Formula, Space group, Case, Functional, Remark, Surface formation energy [J/m²]
In₃AsSb₂(010), "Imm2, #44", 6.8 Å film, PBE+D4, doubtful: it includes the strain energy of another functional's geometry, 0.58
Ni-Al compound Ni₂Al₅, "R3̄m, #166", "(112̄0) surface plane, 4.2 Å film", LDA, -, 1.59
vacancy-ordered double perovskite Cs₂TeCl₆(111), -, 6.0 Å film, GGA-PBE, -, 0.07
L12 AlFe₃(111), -, 8.3 Å film, GGA-PBEsol, -, 2.36
NaCl-type CdS(110), -, 13.3 Å film, GGA-PBE, doubtful: it includes the strain energy of another functional's geometry, 0.56
GaAlO₃ (gallium aluminum oxide), "R3c, #161", "(112̄0) surface plane, 9.8 Å film", PBE+D3(BJ), doubtful: it includes the strain energy of another functional's geometry, 2.00
W-Mo compound WMo₂, "Cmmm, #65", "(010) surface plane, 13.2 Å film", LDA, -, 3.42
NaKCl₂ (sodium potassium chloride), "R3̄m, #166", "(112̄0) surface plane, 10.6 Å film", PET-OMat-S (machine-learned potential), -, 0.25
PtNiSi (platinum nickel silicide), "F4̄3m, #216", "(110) surface plane, 9.7 Å film", MACE-MPA-0 (machine-learned potential), -, 1.48
α-Ga2O3, R-3c, "(0001) surface, 13.4 Å film", SevenNet-l3i5 (machine-learned potential), -, 0.85
anti-K2NiF4-type Ca₄P₂O(100), -, 9.0 Å film, r²SCAN+rVV10, -, 1.04
Ru-Ir compound RuIr, "P6̄m2, #187", "(112̄0) surface plane, 4.1 Å film", GGA-PBE, doubtful: it includes the strain energy of another functional's geometry, 3.22
HfNbW₂C₃ (hafnium niobium tungsten carbide), "R3m, #160", "(112̄0) surface plane, 7.9 Å film", GGA-PBE, -, 2.88
LaRhSi₃ (lanthanum rhodium silicide), "I4mm, #107", "(100) surface plane, 4.2 Å film", rev-vdW-DF2, doubtful: it includes the strain energy of another functional's geometry, 1.40
Co-Ni-Cu compound CoNiCu, "P3m1, #156", "(112̄0) surface plane, 6.3 Å film", EAM (force field), -, 2.00
FeNiB2, Pmn21, "(010) surface, 10.4 Å film", r²SCAN, doubtful, 2.65
Mg-In compound MgIn₂, "C2/m, #12", "(010) surface plane, 8.7 Å film", GGA-PBEsol, -, 0.67
Sc₂InN₃ (scandium indium nitride), "C2/m, #12", "(100) surface plane, 4.7 Å film", PET-OMat-S (machine-learned potential), -, 2.16
B2 CoAl, Pm-3m, "(110) surface, 10.0 Å film", GGA-PBEsol, -, 2.43
PbS₂ (lead sulfide), "I4/mcm, #140", "(100) surface plane, 12.1 Å film", GGA-PBE, doubtful: it includes the strain energy of another functional's geometry, 0.31
PbSi3CGe3, Cm, "(010) surface, 3.8 Å film", MACE-MPA-0 (machine-learned potential), -, 0.69
Ir(111), -, 4.5 Å film, BLYP, doubtful: it includes the strain energy of another functional's geometry, 1.54
rhombohedral GeTe(112̄0), -, 8.4 Å film, PET-MAD-S 1.6 (machine-learned potential), -, 0.27
Ni2GeSi, P21/m, "(010) surface, 6.8 Å film", GGA-PBE, doubtful: it includes the strain energy of another functional's geometry, 1.60
α-LiAlO₂(112̄0), -, 5.7 Å film, GGA-PBEsol, doubtful: it includes the strain energy of another functional's geometry, 2.07
W5Mo, Cmmm, "(010) surface, 9.0 Å film", GGA-PBEsol, doubtful: it includes the strain energy of another functional's geometry, 3.56
Co-Cu compound CoCu₂, "I4/mmm, #139", "(110) surface plane, 5.2 Å film", MEAM (force field), -, 1.59
Al2PAs, P3m1, "(11-20) surface, 5.9 Å film", GGA-PBEsol, doubtful: it includes the strain energy of another functional's geometry, 0.86
Lu-Au-Sn compound LuAuSn, "F4̄3m, #216", "(110) surface plane, 7.0 Å film", r²SCAN+D3(BJ), doubtful: it includes the strain energy of another functional's geometry, 1.59
Au-Ag compound AuAg₃, "P6₃/mmc, #194", "(0001) surface plane, 9.4 Å film", LDA, doubtful: it includes the strain energy of another functional's geometry, 1.15
Mg₃ZnO₄ (magnesium zinc oxide), "C2/m, #12", "(010) surface plane, 4.5 Å film", rigid-ion Morse (force field), -, 2.03
CGeSi4, Imm2, "(100) surface, 7.2 Å film", PET-OMAD-S (machine-learned potential), -, 1.18